Calculated properties

Formula  Symmetry  Theory  Real dielectric function ε_1(633 nm)  Imaginary relative permittivity (2nk) at 633 nm
K2InAs2  C2/m  r2SCAN+rVV10  11  4.9
Ta6Mo5Pd  Immm  r²SCAN  -2.9  30
Ir3Te4Se2  C2/m  r²SCAN  14  19
BaAcPd2P2  P-3m1  r²SCAN  7.2  12
Nb4CoSi  P4/mcc  r²SCAN  5.2  32
SrRhGa  Pnma  r²SCAN  -3.9  18
ScTiIrCu  F-43m  r²SCAN  -4.0  16
Ca2Ni3PdGe4  P-4m2  r²SCAN  -8.2  11
Mg5Pd2  P63/mmc  r²SCAN  -16  13
MgTi4GaC2  P-6m2  r²SCAN  3.8  16
Pd4CuSn  C2/m  r²SCAN  -7.8  15
LaZn5Ga7  Imm2  r²SCAN  -30  30
CaYPtCu  F-43m  r²SCAN  -3.6  8.2
Y2Ag3Au2  Cmmm  r²SCAN  -5.0  17
BaAg3Ga  Imma  r²SCAN  -6.5  17
ZrRu6P4  P-6m2  r²SCAN  9.6  26
HfCo3B  Pm-3m  r²SCAN  8.7  20
LaSi2  P6/mmm  r²SCAN  -11  15
NiPd3Zn12  P4/mmm  r²SCAN  -5.7  9.4
HfPtGa2  Cmcm  r²SCAN  2.0  22
YMgRhPd  F-43m  r²SCAN  -8.8  12
IrPdPt  P3m1  r²SCAN  -26  22
Pt3CuAl  Cmcm  r²SCAN  -8.2  17
YGa2Al  Cmcm  r²SCAN  -2.0  32